An O atom (in C4H10AlO4; bonded to 2 O) of the adsorbed product of the step O-AlMe(OiPr)* + O3 → O-Al(OiPr)(OOOMe)* (earlier: AlMe2(OiPr) monomer binds at O-H and loses Me as CH4) on hydroxylated α-Al₂O₃(0001) (15.3 bridging OH/nm²) (0.73 nm⁻² coverage) was studied in PBEsol ΔSCF on r²SCAN+rVV10 geometries (remark: its lab check passed, but had no case like this; the product may have lower forms; less sure, as electrons probably drifted into a level that the hole pulls down), where its O 1s binding energy (referenced to the vacuum level of the adsorbate-free surface, calibrated to one measured line) equals 538.73 eV and its O 1s BE shift from the substrate signal equals 4.39 eV.

A surface O atom (bonded to 2 Ti, and to Mg of the adsorbate; level with the adsorbate-free surface's top heavy atom; one of 2 alike) beside intact adsorbed MgCp2 on bare anatase TiO2(101) (coverage 0.86 per nm²) was studied in r²SCAN ΔSCF on r²SCAN+rVV10 geometries (remark: its lab check passed, but had no case like this; partly dissociated, with a bond stretched by over 18%), where its O 1s binding energy (referenced to the vacuum level of the adsorbate-free surface, calibrated to one measured line) equals 535.56 eV, its O 1s BE shift from the substrate signal equals -0.02 eV, its O 1s initial-state shift vs. the substrate line equals -0.23 eV and its O 1s XPS shift due to final-state effects, measured from the substrate's own peak equals 0.21 eV.

Within HSE06 ΔSCF on r²SCAN+rVV10 geometries, an O atom (bonded to C, and to Hf of the surface; accepting an H bond from O) of intact adsorbed hexafluoroacetylacetone (enol) on am-HfO₂ with a surface F concentration of 6.7 at./nm² (0.84 nm⁻² coverage) (remark: its lab check passed, but had no case like this; one small patch, and a learned potential made the glass; the surface is metastable, as it has a lower form; a bond of the surface opens) is found to have an O 1s binding energy (referenced to the vacuum level of the adsorbate-free surface, calibrated to one measured line) of 537.22 eV and an O 1s BE shift from the substrate signal of 1.59 eV.

A surface O atom (bonded to H and Si, and to Ni of the adsorbate; 0.1 Å below the adsorbate-free surface's top heavy atom) beside the adsorbed product of the step O-H* + Ni(acac)2 → O-Ni(acac)* + Hacac on α-cristobalite SiO₂(101) with 4.9 Q³ silanols/nm² (0.61 nm⁻² coverage) was studied in HSE06 ΔSCF on r²SCAN+rVV10 geometries (remark: its lab check passed, but had no case like this; the product may have lower forms), where its O 1s binding energy (referenced to the vacuum level of the adsorbate-free surface, calibrated to one measured line) equals 539.36 eV and its O 1s BE shift from the substrate signal equals 1.41 eV.

Within PBEsol ΔSCF on r²SCAN+rVV10 geometries, an O atom (bonded to C, and to 2 La of the surface) of intact adsorbed HCOOH on bare hexagonal La2O3(0001) (coverage 0.83 per nm²) (remark: its lab check passed, but had no case like this; at best metastable, as a reacted form is lower; a bond of the surface opens; a little less sure, as it converged slowly) is found to have an O 1s binding energy (referenced to the vacuum level of the adsorbate-free surface, calibrated to one measured line) of 535.28 eV.

Within HSE06 ΔSCF on r²SCAN+rVV10 geometries, a surface O atom (bonded to 2 Ta, and to Si of the adsorbate; 1.8 Å below the adsorbate-free surface's top heavy atom) beside reacted SiMe3Cl (split into C3H9Si (on O) and Cl (with no bond to the surface)) on a-Ta₂O₅ (4.7 OH/nm²) (0.79 nm⁻² coverage) (remark: its lab check passed, but had no case like this; one small patch, and a learned potential made the glass; the surface is metastable, as it has a lower form; other products may be lower) is found to have an O 1s binding energy (referenced to the vacuum level of the adsorbate-free surface, calibrated to one measured line) of 535.74 eV and an O 1s BE shift from the substrate signal of 0.43 eV.

Within r²SCAN ΔSCF on r²SCAN+rVV10 geometries, an O atom (in HO2; bonded to O, and to S of the surface) of reacted O3 (split into HO2 (with H from the slab, on S) and HOS (with SH from the slab, on Zn)) on zinc-blende ZnS(110), with one H2S for each top Zn, a third of them split into SH and H (coverage 0.82 per nm²) (remark: its lab check passed, but had no case like this; the surface is metastable, as it has a lower form; other products may be lower; less sure, as electrons probably drifted into a level that the hole pulls down) is found to have an O 1s binding energy (referenced to the vacuum level of the adsorbate-free surface, calibrated to one measured line) of 539.44 eV.

Within r²SCAN ΔSCF on r²SCAN+rVV10 geometries, a surface O atom (bonded to 2 Zr, and to Al of the adsorbate; 0.6 Å below the adsorbate-free surface's top heavy atom) beside the adsorbed product of the step O-H* + AlMe2Cl → O-AlMeCl* + CH4 on hydroxylated monoclinic ZrO₂(001) surface (7.5 bridging OH/nm²) (0.93 nm⁻² coverage) (remark: its lab check passed, but had no case like this; the product may have lower forms) is found to have an O 1s binding energy (referenced to the vacuum level of the adsorbate-free surface, calibrated to one measured line) of 535.03 eV, an O 1s BE shift from the substrate signal of 0.01 eV, an O 1s initial-state shift vs. the substrate line of -0.40 eV and an O 1s XPS shift due to final-state effects, measured from the substrate's own peak of 0.41 eV.

Within r²SCAN ΔSCF on r²SCAN+rVV10 geometries, a surface O atom (bonded to H and In, and to Al of the adsorbate; 0.8 Å above the adsorbate-free surface's top heavy atom) beside the adsorbed product of the step O-H* + AlCl3 → O-AlCl2* + HCl on OH-terminated bixbyite In₂O₃(111) with a bridging OH density of 3.4 nm⁻² (0.56 nm⁻² coverage) (remark: its lab check passed, but had no case like this; the product may have lower forms) is found to have an O 1s binding energy (referenced to the vacuum level of the adsorbate-free surface, calibrated to one measured line) of 536.65 eV, an O 1s BE shift from the substrate signal of 2.78 eV, an O 1s initial-state shift vs. the substrate line of 1.03 eV and an O 1s XPS shift due to final-state effects, measured from the substrate's own peak of 1.75 eV.

Within r²SCAN ΔSCF on r²SCAN+rVV10 geometries, a surface O atom (bonded to Ga, and to Hf of the adsorbate; 0.3 Å below the adsorbate-free surface's top heavy atom) beside the adsorbed product of the step O-H* + O-Hf(NEtMe)3* → (O)2Hf(NEtMe)2* + HNEtMe (earlier: Hf(NEtMe)4 binds at O-H and loses NEtMe as HNEtMe) on a-InGaZnO₄ (6.9 OH/nm²) (0.86 nm⁻² coverage) (remark: its lab check passed, but had no case like this; one small patch, and a learned potential made the glass; the surface is metastable, as it has a lower form; the product may have lower forms) is found to have an O 1s binding energy (referenced to the vacuum level of the adsorbate-free surface, calibrated to one measured line) of 534.46 eV, an O 1s BE shift from the substrate signal of -0.09 eV, an O 1s initial-state shift vs. the substrate line of -0.39 eV and an O 1s XPS shift due to final-state effects, measured from the substrate's own peak of 0.30 eV.

An O atom (bonded to P, and to Cu of the surface) of intact adsorbed POCl3 on adsorbate-free Cu (111) facet (1.14 nm⁻² coverage) was studied in RPBE ΔSCF on r²SCAN+rVV10 geometries (remark: its lab check passed, but had no case like this; at best metastable, as a reacted form is lower), where its E_B(O 1s) (E_F = 0, calibrated to one experimental line) equals 531.81 eV.

An O atom (in C5H7O2; bonded to C, and to 2 Y of the surface) of reacted acetylacetone (enol) (split into C5H7O2 (on Y) and H (on O)) on clean (111) facet of bixbyite-structured Y₂O₃ (0.52 nm⁻² coverage) was studied in PBEsol ΔSCF on r²SCAN+rVV10 geometries (remark: its lab check passed, but had no case like this; other products may be lower), where its O 1s binding energy (referenced to the vacuum level of the adsorbate-free surface, calibrated to one measured line) equals 536.64 eV and its O 1s BE shift from the substrate signal equals 2.60 eV.

A surface O atom (bonded to 2 Ga, and to Si of the adsorbate; 0.9 Å above the adsorbate-free surface's top heavy atom) beside reacted SiHMe3 (split into C3H9Si (on O) and H (on Ga)) on bare β-Ga2O3(010) (coverage 0.73 per nm²) was studied in r²SCAN ΔSCF on r²SCAN+rVV10 geometries (remark: its lab check passed, but had no case like this; the surface is metastable, as it has a lower form; other products may be lower), where its O 1s binding energy (referenced to the vacuum level of the adsorbate-free surface, calibrated to one measured line) equals 537.39 eV, its O 1s BE shift from the substrate signal equals 1.05 eV, its O 1s initial-state shift vs. the substrate line equals 0.78 eV and its O 1s XPS shift due to final-state effects, measured from the substrate's own peak equals 0.27 eV.

Within HSE06 ΔSCF on r²SCAN+rVV10 geometries, a surface O atom (bonded to 2 H and Zn; donating 2 H bonds to O; 0.6 Å above the adsorbate-free surface's top heavy atom) beside reacted iPrOH (split into C3H7O (on Zn) and H (on O)) on hydroxylated wurtzite ZnO(0001) with a bridging OH density of 5.6 × 10¹⁴ cm⁻² (0.92 nm⁻² coverage) (remark: the slab has an unscreened polarization field; the slab's own field lowers the top's lines by roughly 0.2 eV against the substrate's; other products may be lower) is found to have an O 1s binding energy (referenced to the vacuum level of the adsorbate-free surface, calibrated to one measured line) of 535.46 eV and an O 1s BE shift from the substrate signal of 2.34 eV.

An O atom (in C11H20O2; bonded to H and C; donating an H bond to O) of reacted 2,2,6,6-tetramethyl-3,5-heptanedione (enol) (inserted into a surface Si-N bond) on amorphous Si3N4 with 4.3 NH2 and 4.3 NH per nm² (coverage 0.43 per nm²) was studied in HSE06 ΔSCF on r²SCAN+rVV10 geometries (remark: its lab check passed, but had no case like this; one small patch, and a learned potential made the glass; the surface is metastable, as it has a lower form; other products may be lower), where its O 1s binding energy (referenced to the vacuum level of the adsorbate-free surface, calibrated to one measured line) equals 536.76 eV.

An O atom (in C5H7O2, which has no bond to the surface; bonded to C; accepting 3 H bonds from N; one of 2 alike) of reacted acetylacetone (enol) (split into C5H7O2 (with no bond to the surface) and H (on N)) on GaN(10-10), with one NH2 on each top Ga and one H on each top N (coverage 1.01 per nm²) was studied in PBEsol ΔSCF on r²SCAN+rVV10 geometries (remark: its lab check passed, but had no case like this; other products may be lower), where its O 1s binding energy (referenced to the vacuum level of the adsorbate-free surface, calibrated to one measured line) equals 534.99 eV.

A surface O atom (bonded to Ir, and to C of the adsorbate; 0.9 Å above the adsorbate-free surface's top heavy atom) beside intact adsorbed CF3 on Ir(111), with a quarter layer of O in fcc hollows (2×2) (coverage 0.98 per nm²) was studied in RPBE ΔSCF on r²SCAN+rVV10 geometries (remark: its lab check passed, but had no case like this; a bond of the surface opens), where its E_B(O 1s) (E_F = 0, calibrated to one experimental line) equals 531.02 eV.